DFT results

Q: What does DFT (r2SCAN) give for Ge2Mg7Pt in P3m1, trigonal?
A: The reflectivity at 450 nm is 56 %, the reflectivity at 550 nm is 51 %, the reflectivity at 633 nm is 42 % and the reflectivity at 650 nm is 42 %.

Task: estimate the DFT (r2SCAN) result for Ga6MgPd in C2/m, monoclinic.
Answer: reflectivity at 450 nm 77 %, reflectivity at 550 nm 78 %, reflectivity at 633 nm 78 % and reflectivity at 650 nm 78 %